Calculated properties

With r2SCAN, we obtain for Bi3TiNbO9 [P21] an averaged Bi self-IFC of 178 N/m, an averaged Ti self-IFC of 354 N/m, an averaged Nb self-IFC of 481 N/m and an averaged O self-IFC of 174 N/m.